| Formula | Symmetry | System | Theory | Remark | E_vac − E_VBM [eV] | lab value |
|---|---|---|---|---|---|---|
| In4P2AsSb (010) surface | Cm | 8.7 Å thick | r2SCAN | - | 5.19 | - |
| ordered GaAs0.2Sb0.8 (100) surface | I-4 | 14.3 Å thick | PBEsol | - | 4.82 | - |
| hafnium(IV) sulfide | P63mc | 2D sheet, 4 monolayers | r²SCAN+rVV10 | doubtful | 6.55 | - |
| orthorhombic stannous sulfide | Pnma | 2D sheet, 1-layer slab | rVV10 | - | 4.78 | SnS (Pnma): ionisation energy 4.71 eV (single crystal, 300 K, XPS) |
| Na2ZnSnO4 | C2/m | (010) surface, 4.7 Å film | PBEsol+D3 | - | 3.86 | - |
| ordered W0.5Mo0.5O3 | Pmn21 | 2D sheet, 2 monolayers | HSE06@PBE | - | 9.95 | - |
| lithium metagermanate (100) surface | Cmc21 | 9.6 Å thick | PBEsol | - | 6.20 | - |
| ε-diindium trisulfide (10-11) surface | - | 8.2 Å thick | PBEsol | - | 6.73 | - |